Simulation summary

| formula | space group | method | result |
|---|---|---|---|
| LaGeBi | Cmcm | r2SCAN+rVV10 | mean Bader charge (La) 1.46 e; mean Bader charge (Ge) -0.97 e; mean Bader charge (Bi) -0.50 e |
| Y3Cu4Sn4 | Immm | r2SCAN | mean Bader charge (Y) 1.63 e; mean Bader charge (Cu) -0.38 e; mean Bader charge (Sn) -0.85 e |
| RbLaGeSe4 | P21 | r2SCAN+rVV10 | mean Bader charge (Rb) 0.83 e; mean Bader charge (La) 1.87 e; mean Bader charge (Ge) 1.00 e; mean Bader charge (Se) -0.93 e |
| Y3Cu2Au4 | C2/m | r2SCAN | mean Bader charge (Y) 1.80 e; mean Bader charge (Cu) -0.30 e; mean Bader charge (Au) -1.20 e |
| TmMnGe | Pnma | r2SCAN | mean Bader charge (Tm) 1.49 e; mean Bader charge (Mn) 0.20 e; mean Bader charge (Ge) -1.69 e |
| LiNbFeSi | F-43m | r2SCAN | mean Bader charge (Li) 0.81 e; mean Bader charge (Nb) 0.88 e; mean Bader charge (Fe) -0.88 e; mean Bader charge (Si) -0.81 e |
| Mg(AsF6)2 | P-1 | r2SCAN+rVV10 | mean Bader charge (Mg) 1.81 e; mean Bader charge (As) 3.27 e; mean Bader charge (F) -0.70 e |
| Pd3Cu12Au | P4/mmm | r2SCAN | mean Bader charge (Pd) -0.40 e; mean Bader charge (Cu) 0.15 e; mean Bader charge (Au) -0.57 e |
| Pd7SbTe2 | I4/mmm | r2SCAN | mean Bader charge (Pd) -0.15 e; mean Bader charge (Sb) 0.59 e; mean Bader charge (Te) 0.22 e |
| C14H10Cl2Cu2N4 | P21/c | r2SCAN+rVV10 | mean Bader charge (Cu) 0.77 e; mean Bader charge (C) 0.14 e; mean Bader charge (N) -0.75 e; mean Bader charge (H) 0.08 e; mean Bader charge (Cl) -0.69 e |
| Sr2LaSbO6 | P21/c | r2SCAN | mean Bader charge (Sr) 1.62 e; mean Bader charge (La) 2.11 e; mean Bader charge (Sb) 3.02 e; mean Bader charge (O) -1.40 e |
| Ba2NiUO6 | Fm-3m | r2SCAN+U | mean Bader charge (Ba) 1.60 e; mean Bader charge (Ni) 1.36 e; mean Bader charge (U) 2.89 e; mean Bader charge (O) -1.24 e |
| beta-NaFeO2-type ZnGeN2 | - | r2SCAN | mean Bader charge (Zn) 1.14 e; mean Bader charge (Ge) 2.09 e; mean Bader charge (N) -1.61 e |
| Sc2RhAl3 | P63/mmc | r2SCAN | mean Bader charge (Sc) 1.47 e; mean Bader charge (Rh) -3.74 e; mean Bader charge (Al) 0.27 e |
| SmRh2Sn4 | Pnma | r2SCAN | mean Bader charge (Sm) 1.46 e; mean Bader charge (Rh) -1.06 e; mean Bader charge (Sn) 0.17 e |
| ZrNiIrIn | F-43m | r2SCAN | mean Bader charge (Zr) 1.67 e; mean Bader charge (Ni) -0.37 e; mean Bader charge (Ir) -1.72 e; mean Bader charge (In) 0.42 e |